DFT results

r2SCAN+rVV10 predicts that a surface Si atom (bonded to 3 N, and to O of the adsorbate; 1.5 Å below the adsorbate-free surface's top heavy atom) beside reacted O3 (split into O2 (on Si) and H2NO (with NH2 from the slab, with no bond to the surface)) on β-Si3N4(0001) with 6.0 NH2 and 6.0 NH per nm² (coverage 0.67 per nm²) (remark: other products may be lower) has a shortest bond length Si-N of 1.70 Å, a longest bond length Si-N of 1.72 Å and a bond length Si-O (to the adsorbate) of 1.72 Å.